DFT results

[PBEsol+D3] Mg3Zn5O8 in Pm, +0.75% shear strain between [001] and [010] (remark: doubtful: the differences between the cells may be largely numerical noise or rounding): CBM effective mass = 0.24 m0
[r2SCAN+D3(BJ)] In2GaAlAs4 in Cm: CBM effective mass = 0.05 m0
[RPBE] tetragonal ordered Hf0.25Zr0.75O2 in P-42m, #111: CBM effective mass = 0.83 m0
[DFT (PBE)] orthorhombic CsSnClI2 in Pmmm, #47, -0.5% [010] uniaxial strain: CBM effective mass = 0.79 m0